First-principles data

r2SCAN+rVV10 on rev-vdW-DF2 geometries run on bare RuAl(110), ordered monolayer of the thiol C12H23F3S (R-SH → RS* + ½ H2, R = 12,12,12-trifluorododecyl), 3.99 molecules per nm², 1 per cell (remark: not checked against measurements; r2SCAN+rVV10's magnetism here may be an artefact) finished: grafting energy per molecule from the vapour onto the ungrafted surface (favourable when negative) = -3.35 eV, WF of the uncoated surface = 4.81 eV
BEEF-vdW on rev-vdW-DF2 geometries run on fully OH-capped 4H-SiC(0001) surface, one OH per topmost Si, ordered monolayer of the silanetriol C4H12O3Si (O-H* + R-Si(OH)3 → O-Si(OH)2R* + H2O, R = butyl), 4.88 molecules per nm², 2 per cell (remark: not checked against measurements; on the hexagonally stacked one of this polytype's two terraces; the silanes aren't cross-linked) finished: grafting energy per molecule from the vapour onto the ungrafted surface (favourable when negative) = 0.54 eV
r2SCAN+rVV10 on rev-vdW-DF2 geometries run on unmodified ruthenium (0001), ordered monolayer of the carboxylic acid C7HF5O2 (R-COOH → RCOO* + ½ H2, R = pentafluorophenyl), 3.17 molecules per nm², 2 per cell (remark: not checked against measurements) finished: grafting energy per molecule from the vapour onto the ungrafted surface (favourable when negative) = -2.05 eV, WF of the uncoated surface = 5.18 eV
optB88-vdW on rev-vdW-DF2 geometries run on hydroxylated wurtzite ZnO(0001), with 5.6 bridging OH per nm², ordered monolayer of the aminosilane C12H29NSi (O-H* + R-SiMe2(NMe2) → O-SiMe2R* + HNMe2, R = octyl), 2.22 molecules per nm², 2 per cell (remark: not checked against measurements; the polar slab has an unscreened field) finished: grafting energy per molecule from the vapour onto the ungrafted surface (favourable when negative) = -1.64 eV